First-principles data

Compound, Space group, Functional, Magnetization M [μ_B/atom]
monoclinic intermetallic Fe₃CoPtNi₅, Pm, PBEsol, 1.32